First-principles data

According to r2SCAN, YRuGe3 (I4mm) has an atomic volume of 18.9 A^3/atom.

According to SCAN+rVV10, tetragonal AgPtMg2 (P4/mmm) has an average vF of 8.932 10⁵ m/s.

At the MACE-MPA-0 (machine-learned potential) level, tetragonal CuPtTi (P4/nmm) shows a K0 of 167 GPa.

According to CHGNet 0.3.0 (machine-learned potential), orthorhombic ordered Sn0.25Si0.75 (Imm2) (ε = +1.6% along [001], all other strain components zero) has a lowest zone-centre optic mode frequency (negative when imaginary) of 46.42 cm^-1.

According to PBEsol+D3(BJ), RbNaZnO2 (C2/c) has an atomic volume of 15.2 A^3/atom.

At the r2SCAN+rVV10 level, Sc2Se2Te (R3m) shows an atomic volume of 25.8 A^3/atom.

According to r2SCAN0, cubic GaPtNb (F-43m) (+2% uniaxial deformation along [001]) has a computed band gap Eg of 1.76 eV.

According to PBEsol, tetragonal Ga4Ni3CoGe4 (I-42m) (-1.2% uniaxial deformation along [110]) (remark: without LO-TO splitting) has a highest Γ-point phonon frequency of 269 cm^-1.